First-principles data

Formula	Symmetry	Theory	L* (CIELAB colour)	Redness (a*)	b*	CIE 1976 a,b chroma
AlMgCa3	Cmcm	r2SCAN	80	6	9	11
Au5Ge2Sb2	C2/m	r2SCAN	84	1	4	4
AuPt3Ca2Si4	P-4m2	r2SCAN	81	0.00	12	12
LaB2C2	I4/mcm	r2SCAN	59	3	-2	4
PtCa4	Pm-3m	r2SCAN	84	0.00	16	16
SnRh15Ti4	P4/mmm	r2SCAN	84	2	-3	4
Mg3Ag	P63/mmc	r2SCAN	91	2	-3	4
InPt2Sc2	Immm	r2SCAN	72	2	4	4
AuPd3La2	Fmmm	r2SCAN	74	0.00	-3	3
V2RhAu	P4/mmm	r2SCAN	81	-1	-2	3
MoNbSi	Pnma	r2SCAN	78	-1	1	2
Au2Pd3Ca8	Cmmm	r2SCAN	86	-1	6	6
LaScSe2	R-3m	r2SCAN	60	15	33	36
La2CoAgC	P4/mmm	r2SCAN	78	-3	7	8
Zn3Rh4W	P4/mmm	r2SCAN	79	-1	-2	2
Ni8Sc3Ge	R3m	r2SCAN	81	2	0.00	2
Au2MgCa3	Immm	r2SCAN	86	0.00	-1	1
RuNi3Y2Ge4	P-4m2	r2SCAN	76	-2	4	4
AlCuNi3Y	P2/m	r2SCAN	82	-1	6	6
CuPd4Sr2Si3	P-4m2	r2SCAN	80	2	13	13
Sn3Pt2Ba3	Cmcm	r2SCAN	70	0.00	0.00	0.00
Cu9SrSi4	I4/mcm	r2SCAN	81	-3	3	4
SrNiPdGa2	I-4m2	r2SCAN	81	1	8	8
Au5AgPd6	P2/m	r2SCAN	80	1	6	6